Computed values

Formula	System	Theory	Remark	Result
layered hexagonal (held flat) GaN with Zn on 8.33% of the cation sites and Hf on 8.33% of the cation sites	clamped to the wurtzite phase's (0001) plane at -2% biaxial strain, one quasi-random Ga40Zn4Hf4N48 cell	LDA	the same calculation in HSE06 missed its lab check	theoretical band gap (counting any defect levels) 1.7 eV
Ga,P-codoped polar orthorhombic Hf0.5Zr0.5O2 (Pca2₁) with 3.12% Ga and 3.12% P on the cation sites	unstressed, disorder represented by a single Hf15Zr15GaPO64 quasirandom cell	HSE	not checked against measurements	theoretical band gap (counting any defect levels) 5.6 eV
Sc/Mo co-substituted HfO2 (monoclinic, P21/c) with cation fractions of 6.25% and 3.12%, respectively	unstressed, disorder represented by a single Hf29Sc2MoO64 quasirandom cell	HSE	not checked against measurements	theoretical band gap (counting any defect levels) 3.2 eV
polar orthorhombic (Pca21) Hf0.5Zr0.5O2 with Ca on 3.12% of the cation sites and W on 3.12% of the cation sites	stress-free, one quasi-random Hf15Zr15CaWO64 cell, uniform polarization reversal through the tetragonal structure	HSE06 on r2SCAN+rVV10 geometries	-	theoretical band gap (at the transition state) 4.3 eV
Li-Ta codoped zincblende AlN with 8.33% and 8.33% of the cations replaced, respectively	unstressed, disorder represented by a single Al40Li4Ta4N48 quasirandom cell	LDA	the same calculation in HSE06 missed its lab check	theoretical band gap (counting any defect levels) 0.6 eV
Bi/Sc co-doped CaTiO3 perovskite (4 Bi replacing Ca and 4 Sc replacing Ti per 8 f.u.)	one SQS, stress-free, space group Cc	LDA	not checked against measurements	theoretical band gap 2.5 eV
polar orthorhombic (Pca21) Hf0.25Zr0.75O2 with Sc on 6.25% of the cation sites and compensating vacancies on 1.56% of the O sites	stress-free, one quasi-random Zr23Hf7Sc2O63 cell, uniform polarization reversal with the polar and spacer layers swapping roles	HSE06 on r2SCAN+rVV10 geometries	-	theoretical band gap (at the transition state) 5.5 eV
antipolar orthorhombic (Pbca) HfO2 with Sc on 6.25% of the cation sites and compensating vacancies on 1.56% of the O sites	clamped to the polar phase's (111) plane at -3% biaxial strain, in its own lowest orientation, one quasi-random Hf30Sc2O63 cell	HSE06 on r2SCAN+rVV10 geometries	not checked against measurements	theoretical band gap (counting any defect levels) 5.2 eV
Sr:HfO2 in the antipolar Pbca phase, 6.25 cation% Sr, with compensating V_O on 3.12% of O sites	on a (111) polar-phase template at 0% epitaxial strain, in its own energetically favored orientation, one Hf30Sr2O62 quasirandom configuration	r2SCAN+rVV10	not checked against measurements	theoretical band gap (counting any defect levels) 4.6 eV
rocksalt-structured GaN with 25% of its cation sites taken by Zn and 8.33% by Mo	unstressed, disorder represented by a single Ga32Zn12Mo4N48 quasirandom cell	r²SCAN	the same calculation in HSE06 missed its lab check	theoretical band gap (counting any defect levels) 1.1 eV
perovskite (BaZrO3)_8 cell with La occupying 1 and Li occupying 1 of the Ba positions	Pm-symmetry configuration, lowest in energy of those found, stress σ = 0	HSE06 on r2SCAN+rVV10 geometries	not checked against measurements	theoretical band gap 4.9 eV
a bilayer of ZrSSe (Se-Zr-S from the bottom) on PtSe2 in AbC AbC stacking	sites lettered from the bottom, anions in capitals, strained to a common lattice	HSE06 on r2SCAN+rVV10 geometries	not checked against measurements	theoretical band gap 1.0 eV